Calculated properties

Within ωB97X-D3(BJ), the insertion reaction SiH$_{2}$Cl$_{2}$ + GeH$_{2}$ → GeH$_{2}$ClSiH$_{2}$Cl in the gas phase is found to have a Hirshfeld charge on the Si in the product of 0.26 e and a Hirshfeld charge on the Ge in the product of 0.25 e.